bare copper(111), tricarbonyl(trimethylenemethane)ruthenium adsorbed on a full inhibitor layer of 1,3-diisopropylimidazol-2-ylidene (bound by IiPr → IiPr*; 1.3 per nm²), less one molecule per cell,, 1.48 nm² supercell by optB88-vdW//r2SCAN+rVV10 (remark: not checked against measurements) => energy of molecular adsorption, with negative values meaning bound -0.56 eV
amorphous SiO2 with 4.1 OH per nm², reaction [C4H12NSi]* + Mo(MeCp)(CO)2(NO) → [C4H12NSi]Mo(MeCp)(CO)(NO)* + CO (Mo(MeCp)(CO)2(NO) = dicarbonyl(methylcyclopentadienyl)(nitrosyl)molybdenum) at a full inhibitor layer of bis(dimethylamino)dimethylsilane (bound by SiMe2(NMe2)2 + H* → SiC4H12N* + C2H7N; 2.1 per nm²), 1.45 nm² cell by optB88-vdW//r2SCAN+rVV10 (remark: not checked against measurements; one patch of a glass that a learned potential made; the slab has a lower form) => reaction energy to the adsorbed products, relative to the separated reactants 0.42 eV, energy of the separated products relative to the separated reactants 0.68 eV
bare TiN(100) slab, reaction MoO2(acac)2 → C10H13MoO6* + H* (by C-H scission, on the surface's metal atoms; MoO2(acac)2 = bis(acetylacetonato)dioxomolybdenum) at a full inhibitor layer of aniline (bound by aniline → C6H6N* + ½ H2; 4.5 per nm²), 1.78 nm² supercell by r2SCAN+rVV10 (remark: not checked against measurements; from a constrained structure, not a true saddle; its electronic state is in doubt) => TS energy relative to separated reactants 2.94 eV, activation barrier from the adsorbed state 3.63 eV, ΔE‡ shift of the TS level by the inhibitor (inhibited − uninhibited, best site on each) 7.27 eV
a-HfO2 with a surface OH coverage of 6.7 per nm², reaction C8H11O2Si* + H2O → C8H12O3Si + H* at a full inhibitor layer of trimethoxy(phenyl)silane (bound by SiPh(OMe)3 + H* → SiC8H11O2* + CH4O; 2.5 per nm²), 1.19 nm² supercell by rev-vdW-DF2//r2SCAN+rVV10 (remark: r2SCAN+rVV10 missed its lab check on layers' densities and losses; a higher saddle may lie on the way; one patch of a glass that a learned potential made) => activation barrier from the adsorbed state 1.41 eV, TS energy relative to separated reactants 0.82 eV
bare ruthenium(0001), bis(cyclopentadienyl)dimethylhafnium adsorbed on a full inhibitor layer of bis(dimethylamino)dimethylsilane (bound by SiMe2(NMe2)2 → SiC6H17N2* + ½ H2; 1.9 per nm²), less one molecule per cell,, lateral cell area 1.57 nm², under 10 Pa of gas by transition-state theory on rev-vdW-DF2//r2SCAN+rVV10 (remark: not checked against measurements; with estimated vibrations) => log10 of the equilibrium fractional coverage by the intact molecule at 250 °C, ignoring reactions -2.4
bare W(110), reaction [C8H20NSi]* + Hf(NMe2)4 → NMe2* + [C8H20NSi]Hf(NMe2)3* (Hf(NMe2)4 = tetrakis(dimethylamido)hafnium) at a full inhibitor layer of (tert-butyl)(dimethylamino)dimethylsilane (bound by SiMe2(tBu)(NMe2) → SiC8H20N* + ½ H2; 2.0 per nm²), 1.48 nm² cell by rev-vdW-DF2//r2SCAN+rVV10 (remark: not checked against measurements; from a constrained structure, not a true saddle) => TS energy relative to separated reactants 3.62 eV, activation barrier from the adsorbed state 4.25 eV